Calculated properties

| compound | space group | case | method | remark | result |
|---|---|---|---|---|---|
| alpha-quartz SiO2 | P3221 | Zr on Si's site next to interstitial Li, charge 0, spin 1/2, about C2 symmetry, nucleus: O with 2 Si at 1.61 Å, 3.39 Å from the atom with the most spin, mean of 2 alike | HSE06 | - | isotropic ¹⁷O hyperfine coupling a -18.1 MHz; axial ¹⁷O hyperfine coupling b (A∥ = a + 2b) -1.03 MHz; quadrupole coupling eQVzz/h of ¹⁷O -5.52 MHz; field-gradient asymmetry η 0.22; net spin on the atom (in its Voronoi cell) 0.028 electrons; net s spin on the atom (in its PAW sphere) 0.002 electrons |
| ZrO2:(Mg,Mo) in the polar Pca2₁ phase, on 6.25% and 6.25% of cation sites respectively | - | stress-free, one SQS (Zr28Mg2Mo2O64), homogeneous switching, polar layers become spacers and spacers become polar | HSE06 on r2SCAN+rVV10 geometries | the band's highest image may be no saddle; another path to the same state is lower | calculated band gap (at the transition state) 3.64 eV |
| indium zinc oxide (amorphous, 1 In per 5 Zn) | - | O atom (bonded to 4 Zn; 3.18 Å from the defect) at an O vacancy with one H 2.7 Å away (charge -1; as H on metal; the missing O was bonded to 4 Zn; the metals nearest to the vacant site are Zn at 1.6 Å, Zn at 1.7 Å, Zn at 1.7 Å, Zn at 2.8 Å and Zn at 3.1 Å) | r2SCAN | such values missed their lab check; a learned potential made the glass; metals trap two of the electrons, and in HSE06 such forms are almost never as stable as charge +1 | quadrupole coupling C_Q of ¹⁷O 3.36 MHz; field-gradient asymmetry η 0.78 |
| aqueous-phase splitting of the Ga(OH)2(H2O)-OSn(OH)3 cluster at its Ga-O linkage by HF (model for IGZO, ITO and other In, Ga, Zn or Sn oxides) | - | plus 3 explicit H2O, etchant conc. 1 M, route beginning with attachment of the incoming group to the metal | LC-ωPBE-D3(BJ)/SMD//B3LYP-D4 | this method missed its lab check; the metal has fewer neighbors than in many solids, so may react far more easily than its film; the metal may hold too few waters; ωB97M-V's barriers on metals are below measured ones; forms with a further bridge, which can be much lower, were left out | Gibbs energy barrier at 25 °C (largest rise from the reactants or any minimum reached first) 30.6 kJ/mol; log10 of the Eyring rate per bond in s⁻¹ (25 °C, 1 mol/L of etchant) 7.4 |